DFT results

[HSE12s] anticotunnite Li2O(010), 7.7-Å-thick slab: ionization energy = 5.0 eV
[hybrid DFT (HSE06)] MgZn2N2(11-20) (space group P-3m1, No. 164), 6.6-Å-thick slab: ionization energy = 5.0 eV
[hybrid DFT (HSE06)] SrPb2Te3(11-20) (space group P-3m1, No. 164), 11.5-Å-thick slab: ionization energy = 4.7 eV
[hybrid DFT (HSE06)] CuGaOS(001) (space group P2_1/c, No. 14), 5.9-Å-thick slab: ionization energy = 6.7 eV